{"compound": "K₂Sc₂As₂O", "space_group": "I4/mmm, tetragonal", "system": "V_{As} (q = 0) center, 35-atom cell", "method": "DFT-r2SCAN", "mean radial shift ⟨Δr⟩ of the defect's first neighbours (negative if inward) [Å]": 0.107, "maximum host-atom displacement [Å]": 0.113}
{"compound": "Ca-Pd-Ag compound Ca₂Pd₂Ag", "space_group": "C2/m, monoclinic", "system": "Cd_{Ag} center, 1 in 6", "method": "DFT-HSE06", "electronic DOS in a window of about ±0.4 eV centered on the Fermi energy [states/eV per atom]": 0.291}